Simulation summary

Formula; System; Theory; Remark; Average absolute nuclear quadrupole coupling constant C_Q of ¹¹⁵In across all sites [MHz]; Mean absolute ¹¹⁵In quadrupolar coupling constant C_Q over the 14 sites coordinated by 5 O atoms [MHz]; Mean absolute ¹¹⁵In quadrupolar coupling constant C_Q over the 9 sites coordinated by 6 O atoms [MHz]
InGaZnO4 (amorphous, quench rate = 3 K/ps); 24 In atoms, quenched structure 5, no defects; r²SCAN; "such values missed their lab check, which had only other elements; a learned potential made the glass"; 210; 223; 182